compound  symmetry  method  result
Th3B2C3  P2/m  r²SCAN  net magnetization 0.00 Bohr magnetons per atom
NaTe  #60  HSE06  net magnetization 0.00 Bohr magnetons per atom
MgFeIr  #99  r²SCAN  bulk modulus 144 GPa
C6F8  #14  r2SCAN+D4  formation energy per atom -1.09 eV/atom